First-principles data

Compound  Symmetry  Functional  Result
Na3H2Cl  P-3m1  HSE06 hybrid DFT  computed smallest direct band-gap energy E_g,dir 5.25 eV; computed band gap with SOC 5.06 eV
CeCuPb  P6₃/mmc  r2SCAN meta-GGA  unscreened plasma frequency 1.22 eV; RMS Fermi velocity 3.21 ×10⁵ m/s; bulk resistivity × electron mean free path 113 ×10⁻¹⁶ Ω m²; minimum plasma energy ħω_p 0.82 eV; ω_p,max 1.38 eV; ρ_0λ along the best axis 91.8 ×10⁻¹⁶ Ω m²
MgFeGe₄  I4/mcm  r2SCAN meta-GGA  largest magnetic moment from the spin density integrated over an atomic sphere 1.13 μB
Sc5Ru4Sn  P4/mmm  r2SCAN meta-GGA  Sc 3d projected DOS at the Fermi level (states/eV per Sc atom) 0.38; Ru 4d projected DOS at the Fermi level (states/eV per Ru atom) 0.31; Sn 5s projected DOS at the Fermi level (states/eV per Sn atom) 0.028; Sn 5p projected DOS at the Fermi level (states/eV per Sn atom) 0.26
Ca₅Sn₃O  I4/mcm  r2SCAN meta-GGA  d(log moment)/d(log volume) -1.38; B 36.8 GPa
BaSrPb₂Br₈  Pmmm  r2SCAN+rVV10  avg. Bader charge (Ba) 1.57 e; avg. Bader charge (Sr) 1.62 e; avg. Bader charge (Pb) 1.27 e; avg. Bader charge (Br) -0.72 e
MgAl₂O₄ (magnesium aluminum oxide)  R3m  r2SCAN meta-GGA  d_NN(Al–O) 1.81 angstrom; d_NN(Mg–O) 1.91 angstrom
Cs₂SbH  Pnma  r2SCAN+rVV10  volume per atom 46.7 A^3/atom
Y₃InN  P6₃/mmc  r2SCAN meta-GGA  mean imaginary part of the interband dielectric function from 800 to 2500 nm 22
GaSiF5  Immm  r2SCAN meta-GGA  slope of E_g versus pressure -25.1 meV/GPa; computed band gap volume deformation potential 0.96 eV; computed slope of the minimum direct gap vs. ln(V/V_0) 0.82 eV; B 38.1 GPa
La₂Pd₃Si₂  C2/m  r2SCAN meta-GGA  d_NN(Pd–Si) 2.48 angstrom; d_NN(La–Si) 3.10 angstrom
BaPdZnGa₂  I4̄m2  r2SCAN meta-GGA  unscreened plasma frequency 4.44 eV; RMS Fermi velocity 6.53 ×10⁵ m/s; bulk resistivity × electron mean free path 17.7 ×10⁻¹⁶ Ω m²; minimum plasma energy ħω_p 4.29 eV; ω_p,max 4.51 eV; ρ_0λ along the best axis 15.6 ×10⁻¹⁶ Ω m²
GdSb2  Cmce  r2SCAN+rVV10  electric field gradient (EFG) V_zz at gadolinium nuclei 4.48 ×10²¹ V/m²; asymmetry parameter η of the Gd EFG tensor 0.59; absolute value of the nuclear quadrupole coupling constant of gadolinium 137 MHz; highest zero-field quadrupole resonance frequency of the Gd nuclei 72.6 MHz
URh₃B  Pm3̄m  r2SCAN meta-GGA  avg. Bader charge (U) 1.63 e; avg. Bader charge (Rh) -0.53 e; avg. Bader charge (B) -0.04 e
BaCaAg3  Cmcm  r2SCAN meta-GGA  unscreened plasma frequency 3.89 eV; RMS Fermi velocity 5.93 ×10⁵ m/s; bulk resistivity × electron mean free path 20.6 ×10⁻¹⁶ Ω m²; minimum plasma energy ħω_p 3.45 eV; ω_p,max 4.42 eV; ρ_0λ along the best axis 16.0 ×10⁻¹⁶ Ω m²
RuSb₄  C2/c  r2SCAN+rVV10  unscreened plasma frequency 0.42 eV; RMS Fermi velocity 2.42 ×10⁵ m/s; bulk resistivity × electron mean free path 754 ×10⁻¹⁶ Ω m²; minimum plasma energy ħω_p 0.25 eV; ω_p,max 0.56 eV; ρ_0λ along the best axis 444 ×10⁻¹⁶ Ω m²
BaGe₂O₅ (barium digermanate)  Cmce  r2SCAN meta-GGA  average Bader volume of Ba 21.5 Å³; average Bader volume of Ge 6.9 Å³; average Bader volume of O 12.6 Å³
KBaUS₄  I4mm  r2SCAN+rVV10  conduction-band effective mass parallel to the ab plane 3.2 m_e; effective mass of electrons along the crystallographic c axis 34 m_e
fluorite-type NbH2  Fm-3m  r2SCAN meta-GGA  avg. Bader charge (Nb) 1.34 e; avg. Bader charge (H) -0.67 e
KNa₃FeH₆  R3̄m  r2SCAN meta-GGA  m*_DOS (electrons) 0.47 m_e; electron effective density of states (Nc) at 300 K 8.2e+18 cm⁻³; E_CB2 − E_CB1 1.12 eV; m_h* 12 m_e; m_dh* 25 m_e; effective density of states in the valence band at 300 K 3.2e+21 cm⁻³
Ca₂MgSn₈  P4/mmm  r2SCAN meta-GGA  perceptual lightness L* 91; a* (CIELAB colour) 0.00; CIELAB b* 1; C* value in CIELAB color space 1
Cs2SrPaSe4  P2/m  r2SCAN+rVV10  electric field gradient (EFG) V_zz at strontium nuclei 3.21 ×10²¹ V/m²; asymmetry parameter η of the Sr EFG tensor 0.43; absolute value of the nuclear quadrupole coupling constant of strontium 23.7 MHz; highest zero-field quadrupole resonance frequency of the Sr nuclei 3.88 MHz
In₂ZrF₆  C2/m  HSE06 hybrid DFT  computed VBM–CBM gap 3.25 eV
Ca₂AgZn₃Sn₄  P4̄m2  r2SCAN meta-GGA  Sn 5p orbital occupancy per atom 3.6; Sn 5p-band center vs. E_F (occupied states) -2.86 eV